DFT (r2SCAN) run on ordered Mg0.5Hg0.5O [C2/c], (001)-oriented surface, d_slab = 5.3 Å finished: CBM depth below vacuum = 3.1 eV
PET-OMat-S (machine-learned potential) run on Co5B2Si [Fmmm], neutral V_B defect, 32-atom supercell, referenced to the pure elements finished: E_form = 1.3 eV
DFT (PBEsol) run on Hf2TiVMo8 [P-4m2] finished: mean atomic volume = 17 Å3/atom
DFT (r2SCAN) run on PtPd4Bi [C2/m] finished: formation energy per atom = -0.2 eV atom⁻¹